Computed values

Calculations on monoclinic ordered MgSn0.5Ge0.5O2 (space group Cm) with DFT (PBEsol) yield a volume of 12.8 Å^3/atom.

With HSE12, we obtain for Ba2ZrGeO6 (space group I4/mmm) a calculated band gap Eg of 6.23 eV.

With DFT (PBEsol), we obtain for La5CoSn (space group P4/mmm) (-3.6% biaxial strain in the (001) plane) a reflectivity at 589 nm of 63.12 %, an optical constant n at 589 nm of 2.792, an Im(ñ) at 589 nm of 3.987, an optical constant n at 193 nm of 0.826 and an Im(ñ) at 193 nm of 2.110.

With PET-OMAD-S (machine-learned potential), we obtain for rhombohedral ScAl3BN5 (space group R3m) a minimum optical phonon frequency ω_min at the Γ point (imaginary modes negative) of -46.72 cm-1.

With DFT (PBEsol), we obtain for orthorhombic ordered GaTe0.5Se0.5 (space group Ima2) (under biaxial strain of +1.5% in the (001) plane) a volume of 24.6 Å^3/atom.

With hybrid DFT (HSE06), we obtain for delta′-NbN (space group P63/mmc) a density of states within about 0.2 eV of the Fermi energy of 0.137 states/eV per atom.

With optB88-vdW, we obtain for V3Re2Al (space group P4/mmm) (remark: doubtful: it includes the strain energy of another functional's geometry) an E_f of -0.28 eV atom⁻¹.

With PET-OMat-S (machine-learned potential), we obtain for tetragonal Pb3SnSe2Te2 (space group P4mm) (remark: without LO-TO splitting) a highest phonon wavenumber at q = 0 (without LO–TO splitting) of 137 cm-1.

Calculations on rhombohedral BiY2FeO6 (space group R3) with r2SCAN+rVV10 (remark: not the ground state) yield a net spin moment of 0.50 Bohr magnetons per atom.

Calculations on orthorhombic Pd3S (space group Cmcm) (under biaxial strain of +2% in the (010) plane) with hybrid DFT (HSE06) yield a calculated band gap Eg of 0.00 eV.

Calculations on hexagonal FeAl5 (space group P-62m) (spin-polarized, FM) with WC yield a net spin moment of 0.00 Bohr magnetons per atom.

Calculations on orthorhombic Sr2Ta2O7 (space group Cmc21) (under biaxial strain of +1% in the (001) plane) with DFT (r2SCAN) yield a strain energy per atom of 2.279 meV per atom and a half-trace of the in-plane stress tensor (compression negative) of 2.833 GPa.

Calculations on tetragonal Ag2UF8 (space group I4/mmm) with LAK (remark: doubtful) yield a hole effective mass (harmonic mean over directions) of 8.594 m0.

With r2SCAN+D3(BJ), we obtain for AuSnSb (space group P3m1) a density of states within about 0.2 eV of the Fermi energy of 0.423 states/eV per atom and a Fermi-surface average of vF of 11.49 10⁵ m/s.

Calculations on trigonal InMnVF6 (space group P312) with PET-OMat-S (machine-learned potential) yield a volume of 17.7 Å^3/atom.

Calculations on cubic NbSe2 (space group Pa-3) with vdW-DF3-opt2 yield an E_f of -0.44 eV atom⁻¹.